Simulation summary

PBEsol+D3(BJ) predicts that a rhombohedral CdAlSbS(112̄0) slab (No. 160) (10.6 Å slab) has an ionization potential (IP) of 5.12 eV.
HSE03 gives the (110) surface of Pb2HgO2Cl2 (C2/m) (3.7 Å film) an ionization potential (IP) of 6.27 eV.
r²SCAN+rVV10 predicts that a chlorine atom occupying an oxygen lattice site (site 3 of 3) in monoclinic La₂CrO₆ (No. 15) (1-in-24 replacement) has an energy of substitution of 1.69 eV.
r2SCAN meta-GGA predicts that Sn3Si11C2 (P3m1) has a lattice constant a of 3.806 Å and a lattice parameter c of 25.45 Å.
BEEF-vdW predicts that tetragonal Zr₂Pd₂Cu₂GaIn (No. 115) has a mean density of states in a window of roughly ±0.4 eV centred on EF of 0.440 states/eV per atom.
Measurements on Al4C3 (R-3m) find a band gap of 3.0 eV (approximate value). PBE0 gives rhombohedral aluminium carbide (No. 166) a calculated max. energy gap near EF of 2.861 eV and a calculated energy gap between occupied and unoccupied states of 2.861 eV.
HSE06 hybrid DFT predicts that a neutral calcium-on-gold antisite defect in tetragonal CaMg₂Au₂ (No. 123) (30-atom cell, μi = μi(pure element)) (remark: doubtful: it includes the strain energy of another functional's geometry) has an E_form of 2.08 eV.
HSE06 hybrid DFT gives a trigonal MgZn₂SSe₂(112̄0) slab (No. 156) (6.0 Å slab) an EA of 3.18 eV.
GGA-PBEsol gives a neutral tin-on-rhodium antisite defect in trigonal La₃Rh₂PtSn₃ (No. 157) (27-atom simulation cell) a mean density of states in a window of roughly ±0.4 eV centred on EF of 0.399 states/eV per atom.
HSE12s predicts that orthorhombic GaAlAsSb (No. 26) has a calculated energy band gap of 0.94 eV.
r2SCAN meta-GGA predicts that a neutral missing nitrogen atom (3-fold site) in hexagonal LaZn₃N₃ (No. 194) (42-atom simulation cell) has an average nearest-neighbor outward relaxation at the defect site of 0.244 Å and a greatest distance moved by any host atom of 0.407 Å.
GGA-PBEsol predicts that monoclinic BeZn₂TeSe₂ (No. 8) has a polycrystalline longitudinal sound velocity of 4.455 km s⁻¹, a shear sound speed (polycrystalline) of 2.447 km s⁻¹ and a Debye characteristic temperature from elastic data of 288.7 K.
HSE03 gives a tetragonal GdMn₂Si₂(1 0 0) slab (No. 139) (3.9 Å slab) a net magnetic moment μ of 3.10 μB/atom.
BEEF-vdW predicts that a mercury atom occupying an aluminum lattice site in cubic Mn₂CoAl (No. 216) (1-in-8 replacement) (remark: doubtful: the moment doesn't fit the electron count, so bands are partly filled on this k-mesh) has a cell spin magnetic moment of 59.46 μ_B and a maximum local spin moment of 3.286 μ_B.
DFT-LDA predicts that an antimony atom occupying a tellurium lattice site in rhombohedral Li₂PdTeO₆ (No. 146) (1-in-4 replacement) (remark: doubtful: it includes the strain energy of another functional's geometry) has an energy of substitution of 0.33 eV.
HSE06 hybrid DFT predicts that a neutral Ta vacancy (next to 4 Rh and 4 Ta) in Ta5Rh (Cmmm) (36-atom cell) has a mean density of states in a window of roughly ±0.4 eV centred on EF of 0.690 states/eV per atom.
r²SCAN+D3(BJ)-ATM+SOC gives a neutral Ca-on-Ir antisite in BaCaIr2N2 (P-4m2) (24-atom cell) a mean density of states in a window of roughly ±0.4 eV centred on EF of 0.341 states/eV per atom.
mBEEF predicts that monoclinic MgIrP (No. 14) has a mean density of states in a window of roughly ±0.4 eV centred on EF of 0.205 states/eV per atom.
optB88-vdW gives a neutral silver-on-gold antisite defect (next to 2 Ag, 7 Au and 2 Ge) in orthorhombic Au₆Ag₂Ge (No. 65) (27-atom simulation cell) (remark: doubtful: the cells may differ in a second way, such as a distortion that only some of them made, so their differences needn't come from the stated change) a mean density of states in a window of roughly ±0.4 eV centred on EF of 0.314 states/eV per atom.
MACE-MPA-0 (machine-learned potential) predicts that monoclinic Ti₄NbMo₃Fe₄ (No. 10) has a G_VRH of 52.06 GPa, a polycrystalline Young's modulus (Hill) of 141.0 GPa, a highest zone-center phonon frequency of the computed cell of 320.8 1/cm, a νH of 0.354, a polycrystalline longitudinal sound velocity of 5.601 km s⁻¹ and a shear sound speed (polycrystalline) of 2.664 km s⁻¹.
HSE06 hybrid DFT predicts that Cd substituting for Al (site 2 of 4) in Mo3Al8 (C2/m) (1 in 24) has a mean density of states in a window of roughly ±0.4 eV centred on EF of 0.177 states/eV per atom.
GGA-PBEsol gives the (11-20) surface of RbNdO2 (R-3m) (3.6 Å film) (remark: doubtful: the run may have ended in a false, metastable or unconverged electronic or spin state) a mean density of states in a window of roughly ±0.2 eV centred on EF of 1.660 states/eV per atom.
GGA-PBEsol gives a bismuth atom occupying a tellurium lattice site (site 2 of 3) in triclinic Pb₆SSe₂Te₃ (No. 1) (1-in-6 replacement) a lattice constant a of 4.384 Å, a cell parameter along the b axis of 7.618 Å, a lattice parameter c of 11.71 Å, a doped-site bond distance d_avg, averaged over the 6 nearest neighbours of 3.158 Å and a relative variation of the volume per atom of -0.740 %.
GGA-PBEsol predicts that a rhombohedral Ta₆Fe₇(101̄1) slab (No. 166) (12.3 Å slab) has a mean density of states in a window of roughly ±0.2 eV centred on EF of 1.222 states/eV per atom, a spin polarization P close to the Fermi level of -8.93 % and a maximum local spin moment of 2.091 μ_B.
SevenNet-0 (machine-learned potential) predicts that orthorhombic MgZn₃O₄ (No. 47) has a G_VRH of 55.90 GPa, a polycrystalline Young's modulus (Hill) of 151.2 GPa, a νH of 0.352, a polycrystalline longitudinal sound velocity of 6.463 km s⁻¹, a shear sound speed (polycrystalline) of 3.086 km s⁻¹ and a Debye characteristic temperature from elastic data of 478.7 K.
r2SCAN meta-GGA predicts that a monoclinic Zr₂Ni₇(0 0 1) slab (No. 12) (17.9 Å slab) has a vacuum work function of 4.86 eV.
GGA-PBEsol predicts that the neutral carbon self-interstitial in tetragonal CeCr₂CSi₂ (No. 123) (24-atom simulation cell) (remark: doubtful) has a mean density of states in a window of roughly ±0.4 eV centred on EF of 1.080 states/eV per atom.
GGA-PBEsol predicts that a tantalum atom occupying a calcium lattice site in rhombohedral Ca₂RhAl₃ (No. 166) (1-in-8 replacement) has a mean density of states in a window of roughly ±0.4 eV centred on EF of 0.577 states/eV per atom.
mTASK gives tetragonal Cs₂PdI₂Br₄ (No. 139) a calculated max. energy gap near EF of 1.295 eV and a calculated energy gap between occupied and unoccupied states of 1.295 eV.
r2SCAN meta-GGA predicts that monoclinic Sc₄GeTe₄ (No. 12) has a shortest interatomic distance of 2.762 Å.
MS-B86bl predicts that hexagonal EuCdPb (No. 186) has a mean density of states in a window of roughly ±0.2 eV centred on EF of 1.385 states/eV per atom, a spin polarization P close to the Fermi level of 94.39 % and a maximum local spin moment of 6.634 μ_B.
DFT-LDA gives a (010)-oriented film of RbAg₂Cl₃ (slab thickness of about 8 Å, surface indexed in the ordered cell) an ionization potential (IP) of 5.85 eV.